Calculations on MgZn3 (space group P6_3/mmc) with PW91 (remark: doubtful: it includes the strain energy of another functional's geometry) yield an alloy formation energy referenced to the P63/mmc phases of magnesium and zinc of -71.86 meV/atom.